Pb2S2SnTe [P3m1, trigonal] by HLE17 => electron band mass 0.21 m₀
AlNb2Ta [P4/mmm, tetragonal] by WC => calculated E_gap 0.00 eV